HSE run on TiMo2 (P-3m1, #164) (remark: doubtful: it includes the strain energy of another functional's geometry) finished: ΔEf = -0.1 eV/atom
r²SCAN+SOC run on LiCu4Zn4 (I4/mmm, #139) finished: ΔEf = -0.1 eV/atom